Calculated properties

crystal	space group	case	theory	mean NN distance [Å]	film thickness (nucleus to nucleus) [Å]	shortest interatomic distance [Å]
triclinic CuAg8 (010)	P-1	film thickness 9.7 Å	r²SCAN	2.748	8.805	2.665
cubic Bi5Se8 (001)	F-43m	film thickness 6.0 Å	r²SCAN	2.691	3.182	2.655